Simulation summary

Q: What does PBEsol give for ilmenite-type MnGeO3 in R-3 (+2% uniaxial strain along [0001])?
A: The unit-cell parameter a is 4.996 Å, the c-axis length is 14.67 Å, the ρ is 5.517 g cm⁻³, the mean nearest-neighbour (NN) spacing is 1.930 Å, the shortest O nearest-neighbour distance is 1.893 Å and the first-shell O bond distance (max.) is 2.081 Å.
When unstrained MnGeO3 (ilmenite, R-3) is measured, a = 5.015, c = 14.331 Å. When unstrained MnGeO3 (orthopyroxene (enstatite type), Pbca) is measured, the density is 4.777 g/cm³ (X-ray lattice constants).

Q: What does PBE give for SnAsF in F-43m, cubic?
A: The unit-cell parameter a is 6.230 Å, the ρ is 5.842 g cm⁻³, the mean nearest-neighbour (NN) spacing is 2.697 Å, the shortest As nearest-neighbour distance is 2.697 Å and the first-shell As bond distance (max.) is 2.697 Å.